S substituting for Ti at the (101) twin boundary in C54 TiSi2 (1.24 solute atoms per nm², with a the shortest axis and c the longest) was studied in r2SCAN (remark: not checked against measurements), where its segregation energy from the same sort of site in bulk TiSi₂ (negative if bound) at the most stable site equals -0.40 eV.